Crystal & Theory & Formation energy referenced to the atom in crystalline Si [eV] & net energy change on hopping [eV] & Activation energy for migration [eV] \\
\hline
Si diffusion step in model C of non-crystalline SiO$_{2}$ (O-Si⁴⁺-O route around site 33, Si-O-Si bridges at 126° and 155°) & HSE06 & 3.68 & 0.192 & 1.76 \\